Simulation summary

Calculations on In8SnO8(110) surface (Fm-3m, #225) with DFT-r2SCAN yield a vacuum work function of 4.48 eV. With DFT-r2SCAN, we obtain for CrPd(011) surface (Cmcm, #63) a vacuum work function of 4.31 eV. Calculations on the (10-10) surface of Ta2Ru4ZnSn (R-3m) with DFT-r2SCAN yield a vacuum work function of 4.17 eV. Calculations on A15 Mo3Ge(211) surface with DFT-r2SCAN yield a vacuum work function of 4.24 eV.